Simulation summary

formula & space group & system & theory & remark & result \\
\hline
vapor-phase ligand metathesis of NbF$_{5}$ with SiCl(CH$_{3}$)$_{3}$ giving NbClF$_{4}$ and SiF(CH$_{3}$)$_{3}$ & - & - & r2SCAN-D4//ωB97X-D3(BJ) & not checked against measurements & reaction enthalpy at 298 K -12.2 kJ/mol \\
H absorbed interstitially just beneath the RuAl(110) surface with Al/Ru termination & - & 1.3 H atoms/nm², most stable site up to 2.15 Å deep & rev-vdW-DF2 & - & vibrational frequency of H in the fixed host (lowest of three modes) 769 cm⁻¹; vibrational frequency of H in the fixed host (middle of three modes) 1122 cm⁻¹; vibrational frequency of H in the fixed host (highest of three modes) 1330 cm⁻¹ \\
(111)-oriented CaF$_{2}$ surface & - & ligand transfer F* + SiHCl(CH3)2 → Cl* + SiHF(CH3)2, which hands Cl to a top Ca atom (originally bonded to 7 F), 1.52 nm² cell & transition-state theory on r2SCAN+rVV10 & this method missed its lab check on barriers; a barrierless path may exist; a lower path may exist & log10 of the rate of crossing the barrier in s⁻¹ (from the gas at 1 Torr, per free site, 150 °C) -2.3; log10 of the rate of crossing the barrier in s⁻¹ (from the gas at 1 Torr, per free site, 250 °C) -1.8; log10 of the rate of crossing the barrier in s⁻¹ (from the gas at 1 Torr, per free site, 350 °C) -1.4; log10 of the rate constant of crossing the barrier in s⁻¹ (from the adsorbed state, 150 °C) 4.7; log10 of the rate constant of crossing the barrier in s⁻¹ (from the adsorbed state, 250 °C) 6.0; log10 of the rate constant of crossing the barrier in s⁻¹ (from the adsorbed state, 350 °C) 6.9 \\
a-InGaZnO (In:Ga:Zn = 3:2:1) & - & O atom (of a hydroxyl; neighbours Ga at 1.86 Å (which has 5 O), Ga at 2.02 Å (5 O); H at 1.054 Å; 1.05 Å from the defect) at an O vacancy with two H 2.1 and 4.1 Å away (charge +2; as one H on metal and a hydroxyl; the missing O was bonded to 1 In and 2 Ga; the metals nearest to the vacant site are Ga at 2.4 Å, In at 2.5 Å, Ga at 2.6 Å, In at 3.2 Å and In at 3.3 Å) & LAK on r2SCAN geometries & such values missed their lab check; a learned potential made the glass; the sign means little, as η is near 1 & quadrupole coupling C_Q of ¹⁷O -3.43 MHz; field-gradient asymmetry η 0.94 \\
SiO2 on the polar faces of 4H-SiC & - & Si atom (bonded to 4 C at 1.91 to 2.01 Å; 2.8 Å from the defect's centre; 1.1 Å into the 4H-SiC from the interface at the C face (000-1) of 4H-SiC) at an O vacancy (charge 0; 0.7 Å into the amorphous SiO2 from the interface at the C face (000-1) of 4H-SiC) in a stack & r2SCAN ΔSCF on HSE06 geometries & atoms' shifts narrowly missed their lab check; one small model of the interface; the frozen core made Si's shifts 12% too large in test molecules & core-level Si 2p binding-energy shift (relative to the mean line inside the 4H-SiC without the defect) 0.69 eV \\
indium gallium oxide (amorphous, 2 In per 1 Ga) & - & In atom (neighbours O at 2.08, 2.19, 2.22, 2.23, 2.25 and 2.61 Å; nearest metal Ga at 3.09 Å; 3.42 Å from the defect) at an O vacancy with one H 2.7 Å away (charge 0; as H on metal; the missing O was bonded to 2 In and 2 Ga; the metals nearest to the vacant site are In at 1.9 Å, Ga at 2.1 Å, In at 2.2 Å, Ga at 2.5 Å and Ga at 3.6 Å) & HSE06 on r2SCAN geometries & not checked against measurements; a learned potential made the glass; this method's Ga and In couplings were 30 to 70% too small in two measured radicals; the isotropic part lacks core polarization; this form is never the stable one in HSE06 & isotropic ¹¹⁵In hyperfine coupling 54.9 MHz; principal ¹¹⁵In hyperfine value (smallest in size) 53.0 MHz; principal ¹¹⁵In hyperfine value (middle in size) 53.2 MHz; principal ¹¹⁵In hyperfine value (largest in size) 58.6 MHz \\
the gas-phase ligand exchange WOF4 + SiH2Cl2 → WH(O)F3 + SiHCl2F & - & - & PW6B95-D3(BJ)//ωB97X-D3(BJ) & not checked against measurements & reaction enthalpy at 298 K -9.9 kJ/mol \\
the second transition state in the aqueous cleavage of the Si-O bond of Si(OSiH3)F2-OSiH3 (a cluster model of SiO2) by water & - & 4 further explicit waters, in pure water, associative path; at this point: H transfer & ωB97M-V/SMD//B3LYP-D4 & - & Si-O Wiberg bond order (bond to the leaving group) 0.70; intrinsic atomic orbital charge on the central Si 1.95 e; intrinsic atomic orbital charge on the leaving O -1.01 e \\
diamond cubic Si & - & chromium interstitial paired with substitutional zinc ($\mathrm{Cr_{i}}$–$\mathrm{Zn_{Si}}$), charge 0, spin 2, about Cs symmetry, nucleus: Si with 4 Si at 2.33 to 2.41 Å and 1 Cr at 2.55 Å, 2.55 Å from the atom with the most spin & PBEsol on HSE06 geometries & the isotropic part lacks core polarization & isotropic ²⁹Si hyperfine coupling a 6.50 MHz; axial ²⁹Si hyperfine coupling b (A∥ = a + 2b) 0.94 MHz \\
amorphous silicon nitride with excess silicon and 13 at.% incorporated H (SiN:H, simulated as Si$_{52}$N$_{56}$H$_{16}$) & - & one NH3 molecule, at one cell's bottleneck, centred 1.74 Å from the nearest atom of the undisturbed glass, closest contact H to N 1.57 Å, at the transition state & r2SCAN+rVV10 & the glass is a bond-switching model; for the intact gas, which may also react with the glass; the gas reacts beyond the saddle; a lower path may be missing & harmonic wavenumber of the guest with the glass held still (7th highest mode) 1050 cm-1; harmonic wavenumber of the guest with the glass held still (8th highest mode) 850 cm-1; harmonic wavenumber of the guest with the glass held still (9th highest mode) 650 cm-1; harmonic wavenumber of the guest with the glass held still (10th highest mode) 580 cm-1; harmonic wavenumber of the guest with the glass held still (11th highest mode) 470 cm-1 \\
diamond (C) & - & substitutional lithium ($\mathrm{Li_{C}}$), charge 0, spin 3/2, about C3v symmetry, nucleus: C with 4 C at 1.49 to 1.55 Å, 4.16 Å from the atom with the most spin, mean of 3 alike & r2SCAN on HSE06 geometries & - & net spin on the atom (in its Voronoi cell) 0.003 electrons \\
Ni & Fm$\bar{3}$m, #225 & phosphorus interstitial ($\mathrm{P_{i}}$), ferromagnetic, under 1 bar each of PH3 and H2, if no compound forms & r2SCAN on rescaled RPBE geometries & not checked against measurements; this functional tends to overestimate metals' moments & log10 of the solubility in P atoms per host atom (100 °C) -23.2; log10 of the solubility in P atoms per host atom (400 °C) -12.7; log10 of the solubility in P atoms per host atom (800 °C) -7.6 \\